Simulation summary

According to GGA-PBEsol, In2ScLaO6 [P-6m2] has an electron band mass of 0.26 mₑ.